Computed values

SevenNet-l3i5 (machine-learned potential) run on MnPt2Zn8 [Immm] (remark: not the ground state) finished: enthalpy of formation = -0.26 eV atom⁻¹
WC run on Ca2Pd6Ge3 [P-62m] (remark: doubtful: it includes the strain energy of another functional's geometry) finished: enthalpy of formation = -0.63 eV atom⁻¹
MS0 run on TiNbCAs [P-3m1] (remark: doubtful: it includes the strain energy of another functional's geometry) finished: enthalpy of formation = -0.83 eV atom⁻¹
PET-MAD-S 1.6 (machine-learned potential) run on La2Ru4Al3InB2 [I4mm] finished: enthalpy of formation = -0.64 eV atom⁻¹
HSE run on Hf2NbPd15Si3 [Cmmm] (remark: doubtful: it includes the strain energy of another functional's geometry) finished: enthalpy of formation = -0.86 eV atom⁻¹
MACE-MPA-0 (machine-learned potential) run on Ca2IrRhO6 [C2/m] finished: enthalpy of formation = -1.85 eV atom⁻¹
GGA-PBEsol run on MgZn4S3Te2 [R3m] finished: enthalpy of formation = -0.64 eV atom⁻¹
BEEF-vdW run on PdAu3Al4 [Cc] finished: enthalpy of formation = -0.42 eV atom⁻¹
TM run on Cu4MnTe2Se2 [C2] (remark: doubtful: it includes the strain energy of another functional's geometry) finished: enthalpy of formation = -0.07 eV atom⁻¹
LDA run on SnMoSe3Te [Pm], two-dimensional structure, 1 layer thick (remark: doubtful: it includes the strain energy of another functional's geometry) finished: enthalpy of formation = -0.13 eV atom⁻¹
vdW-DF-C09 run on CrRh8 [I4/mmm] (remark: doubtful: it includes the strain energy of another functional's geometry) finished: enthalpy of formation = -0.06 eV atom⁻¹
GGA-PBEsol run on MgHf2Ni4Al [P-3m1] finished: enthalpy of formation = -0.47 eV atom⁻¹
LDA run on InSc3O6 [Cm] (remark: doubtful: it includes the strain energy of another functional's geometry) finished: enthalpy of formation = -3.40 eV atom⁻¹
SevenNet-l3i5 (machine-learned potential) run on In6AlGaPtO8 [F-43m] finished: enthalpy of formation = -1.61 eV atom⁻¹
HSE run on Cu3AgAl4O8 [R-3m] finished: enthalpy of formation = -2.14 eV atom⁻¹
LDA run on YSc4Al3N8 [R3m] (remark: doubtful: it includes the strain energy of another functional's geometry) finished: enthalpy of formation = -1.97 eV atom⁻¹
MACE-MPA-0 (machine-learned potential) run on Al2Ge2O7 [Fd-3m] finished: enthalpy of formation = -2.09 eV atom⁻¹
MS-B86bl run on Mo2ReSe6 [Cm], two-dimensional structure, 1 layer thick (remark: doubtful: it includes the strain energy of another functional's geometry) finished: enthalpy of formation = -0.42 eV atom⁻¹
r²SCAN run on Ba3Pt4Sn4 [I-43m] finished: enthalpy of formation = -0.82 eV atom⁻¹
GGA-PBEsol run on Sn3Cd2S5 [C2/m] finished: enthalpy of formation = -0.47 eV atom⁻¹
r2SCAN-L run on cadmium pyroniobate [C2/m] (remark: doubtful: it includes the strain energy of another functional's geometry) finished: enthalpy of formation = -2.29 eV atom⁻¹
r2SCAN+SOC run on ZrW2 [P63/mmc] finished: enthalpy of formation = -0.09 eV atom⁻¹
r2SCAN+SOC run on Y8C3N [R-3m] finished: enthalpy of formation = -0.68 eV atom⁻¹
PET-OMat-S (machine-learned potential) run on Cd4SnS3Te2 [R3m] finished: enthalpy of formation = -0.37 eV atom⁻¹